DFT results

Formula; Space group; System; Method; Result
MgS2; Pa-3; for T = 300 K; r2SCAN; "100 × F_cubic/F_harmonic at classical thermal displacements 18; Γ_4ph as a percentage of Γ_total for heat-carrying phonons 8; percentage contribution of tunneling to thermal conductivity 3"
HgTlO; C2/m; -; r²SCAN+rVV10; "upper limit of the phonon spectrum 581 cm⁻¹; highest Γ-point LO phonon wavenumber 580 cm⁻¹"